First-principles data

Compound & Symmetry & Case & Functional & E_f [eV] \\
\hline
SrCd₂Ge₂ & I4/mmm, #139 & neutral C interstitial (Cᵢ), 25-atom cell, from the pure elements & PET-OMat-S (machine-learned potential) & 2.73 \\
HfTa2NbC4 & Pmm2 & neutral Hf vacancy, 32-atom cell, from the pure elements & PET-MAD-S 1.6 (machine-learned potential) & 5.76 \\
Ta₂Nb₂MoP₅ & P6̄m2, #187 & neutral native Mo interstitial (Moᵢ), 30-atom cell, from the pure elements & PBEsol & 6.42 \\
ScHfPt4In2 & P-6m2 & neutral Sc vacancy, 32-atom cell, from the pure elements & r2SCAN & 4.41 \\